{"compound": "tetragonal HfZr2Ag", "space_group": "P4/mmm, No. 123", "system": "(110) in-plane biaxial strain of -2%", "method": "PET-MAD-S 1.6 (machine-learned potential)", "energy relative to the unstrained structure [meV per atom]": 5.833, "mean in-plane normal stress in the tension-positive convention [GPa]": -2.198}
{"compound": "orthorhombic IrCr2SbO8", "space_group": "Cmmm, No. 65", "system": "uniaxially strained by -0.75% along [001]", "method": "CHGNet 0.3.0 (machine-learned potential)", "energy relative to the unstrained structure [meV per atom]": 0.469, "tension-positive uniaxial stress [GPa]": -1.810}
{"compound": "orthorhombic Mg2Pt4B", "space_group": "Cmmm, No. 65", "system": "(001) in-plane biaxial strain of -3%, no out-of-plane cell relaxation", "method": "PET-OMAD-S (machine-learned potential)", "energy relative to the unstrained structure [meV per atom]": 37.35, "mean in-plane normal stress in the tension-positive convention [GPa]": -14.86}
{"compound": "rhombohedral CuInSe2", "space_group": "R-3m, No. 166", "system": "(0001) in-plane biaxial strain of +1.5%", "method": "HISS", "energy relative to the unstrained structure [meV per atom]": 3.979, "mean in-plane normal stress in the tension-positive convention [GPa]": 2.048}